Calculated properties

## NbTa2 (Fmmm, no. 69), (0 1 0) surface plane
r2SCAN results
surface energy per unit area: 2.4 J m-2